Task: estimate the r2SCAN result for the (11-20) Fe2Ni5 surface in R-3m (6.1 Å film).
Answer: γ_surf 2.38 J m-2

Q: What does r2SCAN give for the (110) FeZn surface in P4/mmm (10.7 Å film) (remark: doubtful)?
A: The spin polarisation near the Fermi level is -45.32 %.

Q: What does mBEEF give for a sheet of NbCr2Se6?
A: The WF is 5.79 eV.

Task: estimate the PBEsol result for Fr2MoOCl5 in I4mm.
Answer: second-order elastic constant C33 18.54 GPa, second-order elastic constant C44 6.93 GPa, maximum site-projected spin moment 0.443 μB, Hill-averaged Poisson ratio 0.280, polycrystalline P-wave velocity 2.013 km s⁻¹ and vt (polycrystal) 1.114 km s⁻¹

Q: What does r2SCAN give for a copper-for-nickel substitution (Cu_{Ni}) (site 2 of 2) in Pt5Ni3 in P4/mmm (8.33% Cu)?
A: The near-Fermi-level density of states (DOS, window half-width ≈ 0.4 eV) is 0.906 states/eV per atom, the spin polarisation near the Fermi level is -43.78 %, the total magnetic moment per cell is 16.43 μB and the maximum site-projected spin moment is 1.064 μB.

Task: estimate the PET-OMat-S (machine-learned potential) result for Fe3Co2Si3 in Cmmm.
Answer: volume 10.8 Å3/atom

Q: What does MN15 give for MgZn4Cd3S2Se2Te4 in P1 (remark: doubtful: it includes the strain energy of another functional's geometry)?
A: The mixing energy relative to Zn2Cd2SSeTe2 and Mg2Zn2SSeTe2 in the P-4 structure is -0.793 meV atom⁻¹.

Task: estimate the DSH result for ScIn2AlGaN5 in Cm.
Answer: calculated band gap 2.78 eV

Task: estimate the vdW-DF3-opt2 result for Ti6In2O in P-3m1.
Answer: calculated band gap 0.00 eV

Q: What does HSE06 give for Hf3ZrAl2 in P-3m1?
A: The polycrystalline P-wave velocity is 4.643 km s⁻¹, the vt (polycrystal) is 2.647 km s⁻¹ and the Debye temperature from elastic constants is 322.1 K.

Task: estimate the PBEsol result for the (010) surface of MoNiB2 in P21/m (4.5 Å film).
Answer: WF 4.98 eV

Task: estimate the r²SCAN+rVV10 result for a palladium-for-tellurium substitution (Pd_{Te}) (3-fold site) in beta-As2Te3 (1 in 21).
Answer: calculated energy of the lowest unoccupied state relative to the highest occupied state 0.000 eV

Task: estimate the r2SCAN result for Hg substituting for Cd (next to 4 S) in Cd2Zn4S5Se in Pm (1 in 4).
Answer: calculated width of the largest electronic gap close to EF 1.743 eV and calculated energy of the lowest unoccupied state relative to the highest occupied state 1.743 eV

Q: What does r²SCAN+SOC give for the (0001) surface of Mg3Hf3Zr in P63/m (4.9 Å film)?
A: The calculated band gap is 0.00 eV.

Task: estimate the HSE06 result for the (001) Sc3Hf2N4 surface in C2/m (20.2 Å film) (remark: doubtful: it includes the strain energy of another functional's geometry).
Answer: γ_surf 2.12 J m-2

Q: What does r²SCAN+rVV10 give for Pt substituting for Ta in LaTaO4 in Cmc21 (1 in 4)?
A: The total magnetic moment per cell is 1 μB and the maximum site-projected spin moment is 0.399 μB.

Q: What does HSE06 give for the (110) surface of HfTiNbSi6 in Imm2 (4.6 Å film) (remark: doubtful: it includes the strain energy of another functional's geometry)?
A: The γ_surf is 1.55 J m-2.

Task: estimate the vdW-DF2 result for Sb substituting for Sn (site 1 of 2) in Si3Ge2Sn in Pmm2 (1 in 4).
Answer: calculated energy of the lowest unoccupied state relative to the highest occupied state 0.000 eV

Q: What does PBEsol give for Ba2MnCrP4O14 in P1?
A: The magnetic moment per atom is 0.41 Bohr magnetons per atom.

Q: What does HSE06 give for the (11-20) La2Pt3NiIn2 surface in P3m1 (11.4 Å film)?
A: The WF is 3.37 eV.

Task: estimate the r2SCAN result for a tin-for-indium substitution (Sn_{In}) (site 3 of 5) in In5N3P2 in Cm (1 in 15).
Answer: unit-cell edge length a 6.542 Å, cell length b 3.778 Å, lattice parameter c 15.81 Å, ⟨d⟩ from the doped site to its 4 NNs 2.456 Å and change in average atomic volume 0.444 %

Task: estimate the vdW-DF2 result for Re substituting for Zn in ilmenite-type ZnGeO3 in R-3 (1 in 8) (remark: doubtful: it includes the strain energy of another functional's geometry).
Answer: ΔE_sub 4.29 eV

Task: estimate the PBEsol result for the (100) VMnGa surface in I4mm (11.8 Å film) (remark: doubtful).
Answer: magnetic moment per atom 0.22 Bohr magnetons per atom

Task: estimate the PBEsol result for Ti2Ni3Cu in P-3m1.
Answer: near-Fermi-level density of states (DOS, window half-width ≈ 0.2 eV) 0.885 states/eV per atom, polycrystalline shear modulus in the Voigt-Reuss-Hill approximation 44.24 GPa, Young's modulus (Voigt–Reuss–Hill average) 122.9 GPa, second-order elastic constant C11 273.3 GPa, second-order elastic constant C12 159.7 GPa and second-order elastic constant C13 123.9 GPa

Q: What does r²SCAN+rVV10 give for an iodine-for-selenium substitution (I_{Se}) (3-fold site) in GeSb2SeTe3 in Pm (1 in 4) (remark: doubtful)?
A: The ΔE_sub is 0.09 eV.

Q: What does r2SCAN give for a phosphorus-for-oxygen substitution (P_{O}) (next to 1 Ca, 1 Te and 1 Zr) in CaZr2TeO8 in Cmmm (1 in 16)?
A: The total magnetic moment per cell is 1 μB and the maximum site-projected spin moment is 0.194 μB.

Q: What does r²SCAN+rVV10 give for Bi6O3GeS5 in Cm (close pair)?
A: The shortest Ge–Ge distance is 3.287 Å.

Task: estimate the PBEsol result for LiGaO2 in R3m.
Answer: maximum zone-centre vibrational frequency of the computational cell 739.1 cm⁻¹

Task: estimate the evGW0@r²SCAN result for Cl substituting for N (site 2 of 2) in AgC4N3 in Ima2 (1 in 12).
Answer: calculated width of the largest electronic gap close to EF 4.172 eV and calculated energy of the lowest unoccupied state relative to the highest occupied state 4.172 eV

Q: What does GW (G0W0 from r²SCAN) give for Sc3InCr2O12 in Amm2?
A: The calculated band gap is 3.77 eV.

Task: estimate the HSE06 result for an arsenic-for-antimony substitution (As_{Sb}) in Hf3Sb in P1 (1 in 8).
Answer: near-Fermi-level density of states (DOS, window half-width ≈ 0.4 eV) 0.459 states/eV per atom

Q: What does rVV10 give for a free-standing 2D crystal of HfTaS2Se2 in Cm (2 layers)?
A: The near-Fermi-level density of states (DOS, window half-width ≈ 0.2 eV) is 0.410 states/eV per atom.